V_O near the interface of amorphous HfO2 deposited on monolayer WS2, within a-HfO2, 5.1 Å beyond interface 2, first shell of 3 Hf by HSE06+D3(BJ) (remark: one site in one model; one charge is only metastable; this method missed its lab check) => vertical level for charge 0 → +1 above the VBM of monolayer WS2 1.36 eV, E(q = +1, geometry of q = 0) − E(q = +1, relaxed geometry) 0.99 eV, ΔQ (+1/0) 4.3 amu^½ Å